Formula & Symmetry & Functional & Remark & net magnetization [μB/atom] & experimental value \\
\hline
cubic Laves phase ZrZn2 & - & DFT-LDA & - & 0.12 & saturation moment per atom = 0.04 μB (magnetization measurement) \\
orthorhombic copper metagermanate & Pmma & DFT (PBE) & in its own antiferromagnetic order & 0.00 & - \\
pyrochlore ytterbium dititanate & - & HSE06+D3 & - & 0.18 & - \\
sursassite Mn2Al3Si3O11(OH)3 & - & revTPSS & in its own antiferromagnetic order & 0.00 & - \\